Calculated properties

We ran mBJ on CO$_{2}$ in P6$_{2}$22 (12 GPa) (remark: doubtful) and found that its harmonic average of the effective mass of holes over crystal directions is 1.814 m0.